Calculated properties

| formula | space group | system | theory | remark | enthalpy relative to the bcc structure [meV/atom] |
|---|---|---|---|---|---|
| hcp Al | P63/mmc | at a pressure of 5 GPa | DFT-HSE06 | doubtful: it includes the strain energy of another functional's geometry | -74.59 |